DFT results

HSE predicts that SnPbSi2 (R3m) has a ΔE_f of 0.32 eV per atom.

vdW-DF-cx predicts that Hf2 S5 Te3 Zr2 (Pm) (remark: doubtful: it includes the strain energy of another functional's geometry) has a ΔE_f of -1.37 eV per atom.

r²SCAN predicts that Bi1 O5 Ta1 (P4/n) has a ΔE_f of -1.79 eV per atom.

LDA gives Al1 Au1 S2 (R3̄m) (remark: doubtful: it includes the strain energy of another functional's geometry) a ΔE_f of -0.82 eV per atom.

LDA gives In2PSb (C2/m) (remark: doubtful: it includes the strain energy of another functional's geometry) a ΔE_f of -0.01 eV per atom.

Measurements on CsN3 (I4/mcm) find a formation enthalpy of -2.4 kcal/mol (298 K). GGA-PBEsol gives tetragonal CsN₃ (I4/mcm) a ΔE_f of -0.22 eV per atom.

r2SCAN+rVV10 gives Al4 Co1 Ir1 Ni2 (Pmmm) a ΔE_f of -0.73 eV per atom.

r2SCAN+D3(BJ) gives Ag1 Cd6 Pt1 (Amm2) a ΔE_f of -0.15 eV per atom.

SevenNet-l3i5+D3(BJ) (machine-learned potential) gives Cs2AgTlCl5F (I4mm) a ΔE_f of -1.49 eV per atom.

In experiments on Ba1 O1 (Fm-3m), the formation enthalpy is -548 kJ/mol (298.15 K). GGA-PBEsol predicts that Ba1 O1 (P6₃/mmc) has a ΔE_f of -2.57 eV per atom.

AM05+SOC gives C4 Ge1 Si4 Sn1 (I4̄) (remark: doubtful: it includes the strain energy of another functional's geometry) a ΔE_f of 0.18 eV per atom.

r²SCAN gives BaSr3Pd4Ag2 (C2) a ΔE_f of -0.54 eV per atom.